DFT results

Compound; Space group; Case; Method; Result
tetragonal C1 Ca2 Ir1 Zn1; P4/mmm; P = 5 GPa; GGA-PBEsol; density of states within about 0.2 eV of the Fermi level 0.452 states/eV per atom
tetragonal Se5 Sn1 Zn4; I4/mmm; P = 5 GPa; HSE; density of states within about 0.2 eV of the Fermi level 0.140 states/eV per atom
orthorhombic Co1 Ni1 Pt1 Si3; Pmm2; uniaxially strained by -2.4% along [100]; r²SCAN; "density of states within about 0.2 eV of the Fermi level 0.524 states/eV per atom; energy relative to the unstrained cell 1.046 meV/atom; uniaxial stress, positive in tension -0.558 GPa"
trigonal Co1 Pt1 Ru2 Si5; P3m1; cell parameters taken from CoPtNi₂Si₅; LDA; density of states within about 0.2 eV of the Fermi level 0.547 states/eV per atom